First-principles data

crystal & space group & case & functional & remark & result \\
\hline
rock salt AlN with Ca on 8.33% of the cation sites and Hf on 8.33% of the cation sites & - & stress-free, one quasi-random Al40Ca4Hf4N48 cell & r²SCAN+rVV10 & - & unit-cell volume per cation site 18.18 Å³ \\
diffusion of the Si self-interstitial in bulk tetragonal WSi2 & - & - & GGA-PBEsol & the same calculation in r2SCAN missed its lab check & activation barrier for migration 0.43 eV \\
gaseous MnH(CO)5 & - & name: pentacarbonylhydridomanganese & ωB97M-V//ωB97X-D3(BJ) & not checked against measurements; far from the other functionals; the double hybrid and the other functionals disagree & adiabatic ionization energy 8.15 eV \\
beta-Pd3Mg & Pm-3m, cubic & - & GGA-PBEsol & - & a 3.906 Å \\